At the DFT-PBEsol level, hexagonal NaBeSb in P6_3/mmc, hexagonal shows an enthalpy of formation of -0.2 eV per atom. According to SevenNet-0 (machine-learned potential), cubic perovskite BaNbO3 has an enthalpy of formation of -2.8 eV per atom. According to r²SCAN+rVV10, TiMnNiAl in F-43m (remark: doubtful: it includes the strain energy of another functional's geometry) has an enthalpy of formation of -0.4 eV per atom. At the MACE-MPA-0 (machine-learned potential) level, orthorhombic MnCoPtNi in Pmmm, orthorhombic shows an enthalpy of formation of -0.2 eV per atom. According to DFT-PBEsol, W3Ti in Pmm2 has an enthalpy of formation of 0.1 eV per atom. According to PET-OMat-S+D3(BJ) (machine-learned potential), In2B3N5 in I-4m2 has an enthalpy of formation of -0.3 eV per atom. According to DFT-PBEsol, orthorhombic ZrTiS4 in Imma, orthorhombic has an enthalpy of formation of -1.5 eV per atom. At the SCAN level, monoclinic Hg4O2TeS in Cm, monoclinic (remark: doubtful: it includes the strain energy of another functional's geometry) shows an enthalpy of formation of -0.1 eV per atom. According to SCAN, hexagonal SrAgSb in P-6m2, hexagonal has an enthalpy of formation of -0.8 eV per atom. According to r²SCAN+SOC, phi-AgIn2 in I4/mcm, tetragonal has an enthalpy of formation of 0.0 eV per atom. At the DFT-r2SCAN level, orthorhombic HfTaMo4 in Cmmm, orthorhombic shows an enthalpy of formation of -0.1 eV per atom. At the MS0 level, CaMn2Sb2 in P21/m (remark: doubtful: it includes the strain energy of another functional's geometry) shows an enthalpy of formation of -0.3 eV per atom. According to DFT-PBEsol, trigonal GaAl3N2As2 in P3m1, trigonal has an enthalpy of formation of -0.4 eV per atom. According to DFT-PBEsol, cubic IrZnCuGa in F-43m, cubic has an enthalpy of formation of -0.1 eV per atom. According to DFT-PBEsol, Zr2Fe2Al in Immm has an enthalpy of formation of -0.4 eV per atom. At the optB88-vdW level, tetragonal LaTi2Zn in P4/mmm, tetragonal (remark: doubtful: it includes the strain energy of another functional's geometry) shows an enthalpy of formation of 0.1 eV per atom. At the DFT-PBEsol level, hexagonal CsZnP in P-6m2, hexagonal shows an enthalpy of formation of -0.4 eV per atom. At the PBEsol+SOC level, orthorhombic Zr2Mo2CN3 in Cmmm, orthorhombic (remark: doubtful: it includes the strain energy of another functional's geometry) shows an enthalpy of formation of -0.9 eV per atom. According to DFT-PBEsol, tetragonal Ga2SiSe in I-42d, tetragonal has an enthalpy of formation of -0.2 eV per atom. At the SG4 level, monoclinic In8SnPb in C2/m, monoclinic shows an enthalpy of formation of 0.0 eV per atom. At the DFT-r2SCAN level, monoclinic GaPS2Se2 in C2, monoclinic shows an enthalpy of formation of -0.4 eV per atom. According to DFT-r2SCAN, cubic MgCdGa4O8 in F-43m, cubic has an enthalpy of formation of -2.1 eV per atom. According to DFT-r2SCAN, rhombohedral Ba2CdTeO6 in R-3, rhombohedral has an enthalpy of formation of -2.2 eV per atom. At the PET-OMAD-S (machine-learned potential) level, rhombohedral InBP2 in R3m, rhombohedral shows an enthalpy of formation of 0.1 eV per atom.